Calculated properties

crystal & symmetry & case & theory & theoretical maximum bandgap in the neighbourhood of the Fermi energy [eV] & theoretical HOMO-LUMO gap [eV] \\
\hline
Zn6SSe5 & P1, No. 1 & neutral S-on-Zn antisite defect (site 3 of 6), periodic cell with 24 atoms & LDA & 0.511 & 0.511 \\